At the PBEsol level, NiMn2S4 in C2/m (remark: not the ground state) shows an average distance from the Mn site to its 6 nearest neighbors of 2.287 angstrom.